{"formula": "Li₂LaNpO₂Se₂", "sg": "#99", "xc": "r2SCAN", "quadrupole coupling size (La) [MHz]": 40.8, "highest NQR line (La) [MHz]": 8.75, "field gradient Vzz (O) [×10²¹ V/m²]": -0.79, "field gradient's asymmetry (O)": 0.59, "quadrupole coupling size (O) [MHz]": 0.490, "highest NQR line (O) [MHz]": 0.139}
{"formula": "Pb₄TiO₆", "sg": "#9", "case": "free carriers (electrons)", "xc": "r²SCAN+SOC", "Seebeck coefficient at 300 K (doping 1e+21 per cm³) [μV/K]": -38}
{"formula": "Cu(C₄H₄N₂)(SCN)", "sg": "#4", "xc": "GW (G₀W₀@r²SCAN)", "theoretical band gap [eV]": 3.3}
{"formula": "Mn₂TiAl", "sg": "#225", "xc": "r2SCAN", "shear modulus [GPa]": 81.9, "Young's modulus [GPa]": 193, "Poisson ratio": 0.18, "hydrostatic bulk modulus [GPa]": 101, "universal anisotropy index": 0.65}
{"formula": "Ni₂Sc₂O₇", "sg": "#227", "case": "v_Ni defect", "xc": "r²SCAN with HSE06 band edges", "emission width at 300 K (electron capture at charge +1) [eV]": 0.37}
{"formula": "La₂Si", "sg": "#62", "xc": "r2SCAN", "Curie temperature [K]": 394, "mean field temperature [K]": 776, "Curie Weiss temperature [K]": 771, "magnon bandwidth [meV]": 853}
{"formula": "Y₃FeCo₈", "sg": "#166", "xc": "r²SCAN+SOC", "magnetic anisotropy constant [MJ/m³]": 2.52, "magnetic anisotropy energy [meV per magnetic atom]": 0.31, "magnetic anisotropy field [T]": 7.3, "magnetic hardness parameter": 2.06, "bound on the energy product [kJ/m³]": 148}
{"formula": "Cs₂Ti₂S₉", "sg": "#146", "xc": "r²SCAN+rVV10 shifted to the HSE06 gap", "direct absorption at 589 nm [per μm]": 12}
{"formula": "MgFeB₄", "sg": "#65", "xc": "r²SCAN+SOC", "magnetic anisotropy constant [MJ/m³]": 0.36, "magnetic anisotropy energy [meV per magnetic atom]": 0.11}
{"formula": "Rb₆I₅", "sg": "#12", "xc": "r²SCAN+rVV10", "volume [Å³ per atom]": 53}
{"formula": "RaMoO₃", "sg": "#123", "xc": "r2SCAN", "Curie Weiss temperature [K]": -296}
{"formula": "Ba2IrZn2", "sg": "C2/m", "xc": "r2SCAN", "field gradient Vzz (Ir) [×10²¹ V/m²]": 18.6, "field gradient's asymmetry (Ir)": 0.51, "quadrupole coupling size (Ir) [MHz]": 366, "highest NQR line (Ir) [MHz]": 191}